First-principles data

Ti4Lu2O11 (C2/c, #15), Nb dopant on a Ti site, Wyckoff position 8f (0.03, 0.48, 0.4) by r2SCAN with HSE06 band edges => trap level E_t − E_v (+1/0) 4.05 eV, trap depth E_c − E_t (+1/0) 0.76 eV
HfSrN2 (P4/nmm, #129) by DFT-r2SCAN => polaron mass for holes 1.1 m_0
PtPd2Co (P4mm, #99) by DFT-r2SCAN => principal component of the electric field gradient at the platinum site 5.46 ×10²¹ V/m², η of the EFG at Pt 0.00
LaCuOS(001)/Cu3VSe4(100) by r2SCAN+rVV10 => work of separation W_sep 1.16 J m⁻², interfacial dipole energy 0.32 eV
ULi7O6 (R3, #146) by r2SCAN+U => square root of the c-axis mean-square displacement (MSD) of Li at 298 K 0.113 Å, Li RMS displacement ⊥ c at 298 K 0.109 Å, square root of the c-axis mean-square displacement (MSD) of U at 298 K 0.056 Å, U RMS displacement ⊥ c at 298 K 0.062 Å, square root of the c-axis mean-square displacement (MSD) of O at 298 K 0.086 Å, O RMS displacement ⊥ c at 298 K 0.086 Å
GaAuCu2Se4 (I-42m, #121) by DFT-r2SCAN => principal component of the electric field gradient at the gold site 4.07 ×10²¹ V/m², η of the EFG at Au 0.00
YRbTe2 (P6_3/mmc, #194) by r2SCAN with spin–orbit coupling => intrinsic electron or hole concentration at 600 K 1e+14 cm^-3
Fr2YbAgF6 (Fm-3m) by DFT-r2SCAN => average Bader volume of Fr 36.6 Å^3, average Bader volume of Ag 19.4 Å^3, average Bader volume of Yb 11.9 Å^3, average Bader volume of F 15.4 Å^3
alpha-GeTe (R3m) by optB88-vdW, Reuss's bound, as under hydrostatic pressure => bulk modulus K 30 GPa; vs expt.: bulk modulus = 49.9 GPa
CoPt/β-Ga2O3(100) interface by DFT-r2SCAN => interfacial energy 1.88 J m⁻²
MoTe2/BiTeI bilayer by r2SCAN+rVV10 with HSE06 band edges (remark: unreliable, as it has next to no gap) => ΔE_c (MoTe2 relative to BiTeI) 1.574 eV
a-Al0.4286N0.1429O0.4286, Ag at an interstitial site, mean of the individual site values by DFT-HSE06 (remark: this method missed its lab check in oxides; a learned potential made the glass; only 1 of 6 sites gave a value) => ε_vert(+1→+2) − E_VBM -0.77 eV, E_c − E_vert(+1→+2) 5.53 eV
AuAgCu2Pd (C2/m, #12) by DFT-r2SCAN => principal component of the electric field gradient at the gold site 5.15 ×10²¹ V/m², η of the EFG at Au 0.58, absolute value of eQV_zz/h at the gold nucleus 68.1 MHz, highest zero-field quadrupole resonance frequency of the Au nuclei 35.9 MHz
rhombohedral lanthanum aluminium oxide, N dopant on an O site next to a Sr dopant on a La site by PBE0 (remark: N_O–Sr_La(+5) may not be converged) => trap level E_t − E_v (+5/+3) 0.83 eV
TiCaN2 (Pmmn, #59) by GW (G₀W₀@r2SCAN) => calculated E_g^dir 1.83 eV
Ni3Nb2Si (P6_3/mmc, #194) by r2SCAN with spin–orbit coupling => orbital contribution to the Nb magnetic moment with spins oriented along the a axis -0.005 μ_B
InAsTe3 (P2_1/m, #11), positive charge carriers (holes) by r2SCAN with spin–orbit coupling (remark: The undoped crystal's own electrons and holes change the coefficient by 10 μV/K or more up to 10²⁰ per cm³ at 300 K, up to 10²¹ at 600 K and up to 10²¹ at 900 K, and the second set's often at heavier doping and lower temperature too. Those values, of which some even have their sign reversed, hang on the overlap, and on giving electrons and holes the same relaxation time. r2SCAN can close a real gap. HSE06 gives these bands a gap of 0.09 eV) => (PF/τ)_max (900 K) 37 ×10¹⁰ W/(m K² s)
AuNiLa2C (P4/mmm, #123) by DFT-r2SCAN => principal component of the electric field gradient at the gold site -4.64 ×10²¹ V/m², η of the EFG at Au 0.00, absolute value of eQV_zz/h at the gold nucleus 61.4 MHz, highest zero-field quadrupole resonance frequency of the Au nuclei 30.7 MHz
barium cadmium tantalate (P-3m1, #164), In dopant on a Cd site by r2SCAN with HSE06 band edges => number of unpaired electrons in the -1 charge state 0.00
cubic ZrO2(110)/LaYO3(001) by r2SCAN+rVV10 => interfacial dipole energy 0.61 eV
In3Pt2IrMg3 (P-62m, #189) by DFT-r2SCAN => principal component of the electric field gradient at the iridium site 20.2 ×10²¹ V/m², η of the EFG at Ir 0.00
Pt2Yb5 (C2/c, #15) by DFT-r2SCAN => principal component of the electric field gradient at the platinum site 9.77 ×10²¹ V/m², η of the EFG at Pt 0.32
NpI2Cl3 (Imm2) by r2SCAN+rVV10 shifted to the HSE06 gap => coefficient of direct absorption for 589 nm light 15 per μm
digallium trisulfide (R-3m, #166) by HSE06 with spin–orbit coupling => undoped electrical conductivity over relaxation time along the a axis at 600 K 0.0012 ×10¹⁸ per Ω m s, undoped electrical conductivity over relaxation time along the a axis at 900 K 0.057 ×10¹⁸ per Ω m s, undoped electrical conductivity over relaxation time along the c axis at 600 K 0.0011 ×10¹⁸ per Ω m s, undoped electrical conductivity over relaxation time along the c axis at 900 K 0.043 ×10¹⁸ per Ω m s